First-principles data

At the hybrid DFT (HSE06) level, a neutral Cu vacancy (site 2 of 3) in LaNi6Cu6 in C2/m (26-atom cell, from the pure elements) (remark: doubtful: it includes the strain energy of another functional's geometry) shows a formation energy of 1.04 eV.
At the SOGGA level, a neutral Sr vacancy (9-fold site) in Sr6AuN in C2/m (32-atom cell, from the pure elements) (remark: doubtful: it includes the strain energy of another functional's geometry) shows a formation energy of 1.43 eV.
According to hybrid DFT (HSE06), a neutral Cu vacancy (12-fold site) in Zr5Cu3 in P4/mmm (32-atom cell, Cu-rich) (remark: doubtful: it includes the strain energy of another functional's geometry) has a formation energy of 1.28 eV.
According to DFT (r2SCAN), a neutral iron monovacancy in Al3 Fe1 Si2 in No. 108 (24-atom cell, from the pure elements) has a formation energy of 2.56 eV.
At the DFT (r2SCAN) level, a neutral magnesium-on-tin antisite in Mg6 Sn3 Sr2 in No. 157 (33-atom cell, from the pure elements) shows a formation energy of 1.93 eV.
At the PET-OMat-S (machine-learned potential) level, a neutral indium-on-aluminum antisite (next to 4 As) in ordered In0.4Al0.6P0.2As0.8 in No. 119 (30-atom cell, from the pure elements) shows a formation energy of 0.56 eV.
At the DFT-LDA level, a neutral tellurium monovacancy (site 2 of 4) in ordered MoS0.25Se0.75Te in No. 1 (24-atom cell, from the pure elements) (remark: doubtful: it includes the strain energy of another functional's geometry) shows a formation energy of 2.68 eV.
According to DFT (r2SCAN), a neutral boron-on-phosphorus antisite (site 6 of 6) in ordered In0.5Al1.5BP3 in No. 1 (24-atom cell, from the pure elements) has a formation energy of 2.24 eV.
At the PET-MAD-S 1.6 (machine-learned potential) level, a neutral calcium monovacancy in Ca2 Ge3 Mg1 Zn4 in No. 115 (30-atom cell, from the pure elements) shows a formation energy of 2.51 eV.
According to MACE-MPA-0 (machine-learned potential), neutral interstitial magnesium in D019 Mg3Y (24-atom cell, Mg-rich) has a formation energy of 1.31 eV.
At the DFT (PBEsol) level, a neutral arsenic monovacancy (site 6 of 6) in Al7 As6 P1 in No. 160 (42-atom cell, from the pure elements) shows a formation energy of 3.82 eV.
According to hybrid DFT (HSE06), a neutral Te vacancy (next to 1 Sc, 3 Tl and 2 Y) in YScTl2Te4 in P2/m (32-atom cell, from the pure elements) (remark: doubtful: it includes the strain energy of another functional's geometry) has a formation energy of 3.50 eV.